First-principles data

YSeI (space group Pmmn, no. 59) (-1% isotropic strain within the (001) plane) was studied in sX-LDA, where its computed minimum direct band gap equals 2.587 eV, its ΔE vs. the undeformed cell equals 1.831 meV atom⁻¹ and its half-trace of the in-plane stress tensor (compression negative) equals -0.867 GPa.